Simulation summary

Task: estimate the r2SCAN result for Al2CuRh [P4/mmm].
Answer: real part of the dielectric function at 633 nm -7.5 and ε″(633 nm) 5.3

Task: estimate the r2SCAN result for platinum monoboride [R-3m].
Answer: real part of the dielectric function at 633 nm 3.3 and ε″(633 nm) 16

Task: estimate the r2SCAN result for Ti6ZnIn [P4/mmm].
Answer: real part of the dielectric function at 633 nm -3.3 and ε″(633 nm) 22

Q: What does r2SCAN give for Sc2RhAl3 [R-3m]?
A: The real part of the dielectric function at 633 nm is -6.6 and the ε″(633 nm) is 15.

Q: What does r2SCAN give for GeS3Y4 [R-3m]?
A: The real part of the dielectric function at 633 nm is -0.85 and the ε″(633 nm) is 6.7.

Q: What does r2SCAN give for LaY4Mg [P4/mmm]?
A: The real part of the dielectric function at 633 nm is -1.4 and the ε″(633 nm) is 18.

Task: estimate the r2SCAN result for Ag2Au9Zn [P4/mmm].
Answer: real part of the dielectric function at 633 nm -14 and ε″(633 nm) 3.3

Task: estimate the r2SCAN result for FeSi-type chromium monosilicide.
Answer: real part of the dielectric function at 633 nm 9.1 and ε″(633 nm) 19

Q: What does r2SCAN give for MgSi2 [R-3m]?
A: The real part of the dielectric function at 633 nm is 12 and the ε″(633 nm) is 6.6.

Task: estimate the r2SCAN result for AlMgZn [Pnma].
Answer: real part of the dielectric function at 633 nm -12 and ε″(633 nm) 34

Task: estimate the r2SCAN result for MnPt5Sn [P4/mmm].
Answer: real part of the dielectric function at 633 nm -4.7 and ε″(633 nm) 30

Q: What does r2SCAN give for AuMg3Pt2Y3 [P-62m]?
A: The real part of the dielectric function at 633 nm is -1.9 and the ε″(633 nm) is 20.

Task: estimate the r2SCAN result for Hf6WZn5 [Cmmm].
Answer: real part of the dielectric function at 633 nm 7.4 and ε″(633 nm) 25

Q: What does r2SCAN give for Ga2SrY [P4/mmm]?
A: The real part of the dielectric function at 633 nm is -2.9 and the ε″(633 nm) is 25.

Q: What does r2SCAN give for LaRhTl [P-62m]?
A: The real part of the dielectric function at 633 nm is 2.6 and the ε″(633 nm) is 20.

Q: What does r2SCAN give for Rh3RuSc4 [Pmmm]?
A: The real part of the dielectric function at 633 nm is -5.6 and the ε″(633 nm) is 11.